TaMo5Mn2Ru4 (No. 107) by MACE-MPA-0 (machine-learned potential) (remark: doubtful: the cell and its end members may not have kept one structure) -> alloy formation enthalpy from the P4/mmm parent compounds Ta3MnRu2 and Mo3MnRu2 19.81 meV per atom